{"formula": "reaction Ru(C2H5)Cp(CO)2* + O* → Ru(C2H4)Cp(CO)2* + OH* on Ru(0001) precovered with 7.5 O per nm²", "case": "1.59 nm² cell", "xc": "rev-vdW-DF2", "C-H distance in the transition state (breaking bond) [Å]": 1.38, "H-O distance in the transition state (forming bond) [Å]": 1.27, "magnitude of the transition state's imaginary frequency (rigid slab) [cm-1]": 1527, "net Bader charge on the adsorbate in the transition state [e]": -0.75, "zero-point correction to the forward barrier [eV]": -0.17}
{"formula": "the reaction C2H4* → CH2CH* + H* on Ir(111) precovered with 3.9 CH3C per nm²", "case": "1.03 nm² cell", "xc": "rev-vdW-DF2", "C-H distance in the transition state (breaking bond) [Å]": 1.48, "magnitude of the transition state's imaginary frequency (rigid slab) [cm-1]": 664, "net Bader charge on the adsorbate in the transition state [e]": -0.22, "zero-point correction to the forward barrier [eV]": -0.13}
{"formula": "CH3CC(a) → CH2CC(a) + H(a) on the Mo(111) facet", "xc": "rev-vdW-DF2", "C-H distance in the transition state (breaking bond) [Å]": 1.51, "magnitude of the transition state's imaginary frequency (rigid slab) [cm-1]": 1055, "net Bader charge on the adsorbate in the transition state [e]": -1.71, "zero-point correction to the forward barrier [eV]": -0.13}
{"formula": "reaction Ti(CH3CH(CH2)CH3)Br3* → Ti(CH3C(CH2)CH3)Br3* + H* on Al-terminated γ-TiAl(110)", "xc": "rev-vdW-DF2", "remark": "further bonds break past the saddle", "C-H distance in the transition state (breaking bond) [Å]": 1.50, "magnitude of the transition state's imaginary frequency (rigid slab) [cm-1]": 485, "net Bader charge on the adsorbate in the transition state [e]": -1.41, "zero-point correction to the forward barrier [eV]": -0.13}
{"formula": "surface reaction CHCHCHC(CH)CHC(ads) + O(ads) → CCHCHC(CH)CHC(ads) + OH(ads) on Rh(111)", "xc": "rev-vdW-DF2", "C-H distance in the transition state (breaking bond) [Å]": 1.44, "H-O distance in the transition state (forming bond) [Å]": 1.28, "magnitude of the transition state's imaginary frequency (rigid slab) [cm-1]": 1721, "net Bader charge on the adsorbate in the transition state [e]": -1.39, "zero-point correction to the forward barrier [eV]": -0.16}
{"formula": "formation of cyclo[CH2CH2CH2CHCH]* and H* from cyclo[CH2CH2CH2CH2CH]* on the CoAl(110) facet with Al/Co termination", "xc": "rev-vdW-DF2", "C-H distance in the transition state (breaking bond) [Å]": 1.44, "magnitude of the transition state's imaginary frequency (rigid slab) [cm-1]": 676, "net Bader charge on the adsorbate in the transition state [e]": -0.56, "zero-point correction to the forward barrier [eV]": -0.08}
{"formula": "elementary step CH3CH2CHC* → CH3CHCHC* + H* at the Ni/Si-terminated (111) surface of NiSi", "xc": "rev-vdW-DF2", "C-H distance in the transition state (breaking bond) [Å]": 1.49, "magnitude of the transition state's imaginary frequency (rigid slab) [cm-1]": 813, "net Bader charge on the adsorbate in the transition state [e]": -1.62, "zero-point correction to the forward barrier [eV]": -0.17}